Simulation summary

Calculations on V2TaCrNb2C6 in C2, monoclinic with DFT (PBEsol) (remark: not the ground state; doubtful: the cell and its end members may not have kept one structure) yield an energy of mixing from VTaNbC3 and VCrNbC3 in the Imm2 structure of 8.669 meV/atom.